Computed values

| compound | symmetry | case | method | order–disorder Tc (MLIP cluster expansion) [K] | T for full site disorder (MLIP-based CE) [K] | cluster-expansion antisite content at 1000 K based on a machine-learning force field [%] | E_ord (MLIP-CE) [meV/atom] |
|---|---|---|---|---|---|---|---|
| nickel iridium silicide (NiIrSi) | F-43m, cubic | pair: Ir Ni | PET-OMATPES, in a cluster expansion on structures that the potential relaxed and DFT didn't | 1290 | 1410 | 3.8 | 55 |